First-principles data

monoclinic PdAu3Sn2 (C2/m, monoclinic), under biaxial strain of +0.75% in the (001) plane by PBE -> volume 21.1 Å3/atom
monoclinic In3SbS2Se4 (Cm, monoclinic), uniaxial strain ∥ [100]: +0.5% by PBE+D3(BJ) -> volume 25.2 Å3/atom
rhombohedral RuCo3Si4 (R3, rhombohedral), under biaxial strain of +1% in the (0001) plane by MACE-MPA-0 (machine-learned potential) -> volume 11.6 Å3/atom
tetragonal BaFe2HfO6 (P4/mmm, tetragonal) by PBEsol (remark: doubtful) -> volume 10.6 Å3/atom
cubic NaSi (Pm-3m, cubic) by PBEsol -> mass density 2.167 g/cm³, average nearest-neighbor distance 2.940 Å, lattice parameter along the a axis 3.395 Å, shortest interatomic distance involving Na 2.940 Å
orthorhombic PbSi3C2Ge2 (Cmm2, orthorhombic), uniaxial strain ∥ [001]: -3% by r2SCAN -> density of states N(E) averaged over approximately E_F ± 0.2 eV 0.255 states/eV per atom, ΔE vs. the undeformed cell 5.933 meV per atom, uniaxial stress σ (positive in tension) -3.800 GPa
cubic Ba2ZrSnO6 (Fm-3m, cubic), +2% biaxial strain in (001), no Poisson relaxation by PBE -> average nearest-neighbor distance 2.300 Å, shortest Zr–neighbor distance in the first coordination shell 2.109 Å, d_max from Zr to its first coordination shell 2.145 Å
rhombohedral CaAl2SnO6 (R32, rhombohedral), P = 5 GPa by PBE0@PBE -> computed energy band gap 3.48 eV
monoclinic Fe4CoPd (Pm, monoclinic) by PBEsol -> ΔE_f 0.06 eV per atom
TlGaTe2 (I4/mcm) by PBEsol -> C44 18.59 GPa, VRH Poisson's ratio 0.261, polycrystalline P-wave velocity 2.618 km s⁻¹, isotropic aggregate V_S 1.490 km s⁻¹, Debye temperature from elastic constants 159.6 K; vs experimental value: Debye temperature 155 K (TlSe type)
layered hexagonal ScN by PW91 -> computed lowest direct bandgap 1.171 eV; vs experimental value: ScN (rock-salt, Fm-3m): smallest direct gap 2.1 eV
TiGe (P63/mmc) by PET-OMAD-S (machine-learned potential) -> Voigt–Reuss–Hill shear modulus 18.51 GPa, modulus of elasticity (Hill average) 51.92 GPa, VRH Poisson's ratio 0.403
orthorhombic La11Ni4In9 (Cmmm, orthorhombic) by PBE -> ΔE_f -0.51 eV per atom
MoWO6 (P4mm) by TPSS -> computed lowest direct bandgap 0.301 eV
monoclinic SnSSe (Cm, monoclinic), under biaxial strain of -0.8% in the (001) plane by PBE+D3(BJ) (remark: doubtful) -> direction-averaged hole mass m_h (harmonic mean) 0.652 m_e
trigonal Al3NAs2 (P3m1, trigonal) by PET-OMat-S+D3(BJ) (machine-learned potential) -> ΔE_f -0.41 eV per atom